Crystal & Space group & Case & Method & Surface energy σ [J/m2] \\
\hline
BiGaO$_3$ & No. 161 & (11$\bar{2}$0) slab, 5.5 Å thin film & DFT (PBEsol) & 0.77 \\